First-principles data

When Sc2CuSiN4 (P-6m2) is calculated with PW91, the N(E) within ~0.2 eV of E$_{F}$ is 0.491 states/eV per atom. We ran r2SCAN meta-GGA on Ge$_{2}$Si (Pmn2$_{1}$, #31) and found that its V/N is 22 A^3/atom. We ran PET-OMat-S (machine-learned potential) on GdTaP2Cl2 (R-3m) and found that its bulk elastic modulus is 66 GPa. We ran SevenNet-l3i5 (machine-learned potential) on LaZn$_{2}$B (P6$_{2}$22, #180) and found that its bulk elastic modulus is 67 GPa.